Simulation summary

According to HSE06@PBE, a (100)-oriented surface of Ga2 In1 N3 (Cmc2_1) (14.9 Å slab) has an electron affinity χ of 4.6 eV.

According to r2SCAN, the (010) surface of Mg2Cu (Fddd) (4.5 Å film) has a mean nearest-neighbor separation of 2.526 Å, a vertical distance between the film's topmost and bottommost nuclei of 3.409 Å and a min. internuclear distance of 2.378 Å.

According to PBE, a neutral W-on-Zn antisite in ZnWO4 (P2/c) (24-atom cell) has a mean outward relaxation of the nearest neighbours around the defect of -0.084 Å and a maximum displacement of a host atom from its unrelaxed position of 0.103 Å.

At the PBEsol level, a (110)-oriented surface of Cu1 O2 Pt1 (Pmna) (9.9 Å slab) shows a mean nearest-neighbor separation of 1.934 Å, a vertical distance between the film's topmost and bottommost nuclei of 8.136 Å and a min. internuclear distance of 1.847 Å.

At the PBE level, the (0001) surface of ZrTi3 (P63/mmc) (4.7 Å film) shows a DOS within ~0.2 eV of E_F of 1.611 states/eV per atom.

According to LDA, an ultrathin sheet of Cu2 S2 Se2 Te1 (Fmm2) (thickness 1 layer) (remark: doubtful) has an ionization energy of 5.4 eV.

At the PET-MAD-S 1.6 (machine-learned potential) level, Au2 Cu5 Pd1 (P4/mmm) shows a single-crystal elastic constant C44 of 68.99 GPa and a Poisson's ratio (Voigt–Reuss–Hill average) of 0.338.

According to LDA, arsenic replacing selenium (As_{Se}) (next to 3 Ti) in Pt1 Se4 Ti1 (P-3m1) (dopant: As, 25%) has a DOS within ~0.4 eV of E_F of 0.383 states/eV per atom.

According to PBE, the (001) surface of Co2GeSi (P21) (9.1 Å film) has a surface energy σ of 1.8 J/m².

According to PBE+D3(BJ), a sheet of BiSbSeTe2 (P21/m) (3 layers) has a theoretical energy band gap of 0.4 eV.

According to LDA, barium replacing strontium (Ba_{Sr}) in H4 O3 Sr1 (Pmc2_1) (1 of 4 replaced) has an energy of substitution of 0.4 eV.

At the LAK level, Ag3 Ir1 (Pm-3m) shows an E_f of 0.4 eV per atom.